Computed values

r2SCAN meta-GGA gives KV10S4 (P4/mmm, No. 123) a theoretical E_g of 0.00 eV.